Computed values

A (100) slab of PdAu2In (I-4m2, No. 119) (10.3 Å thick) was studied in PET-OMAD-S (machine-learned potential), where its surface energy per unit area equals 1.17 J/m^2.
Within r2SCAN, a (0001) slab of CaMg3Cu3 (P6_3/m, No. 176) (4.2 Å thick) is found to have a surface energy per unit area of 0.91 J/m^2.